Computed values

At the r²SCAN level, KNaMgSiS4 (I222) shows a mean bond length at the K site for 14-fold coordination of 3.367 angstrom.